Crystal  Space group  Theory  ΔH_f [eV/atom]
PtTiS4  P-3m1  HSE06+D3(BJ)  -1.05